formula & theory & τ_ideal on (001) along [100] [GPa] & γ at τ_max [%] \\
\hline
ordered inverse spinel Mn2TiO4 & r2SCAN+U & 15.01 & 25 \\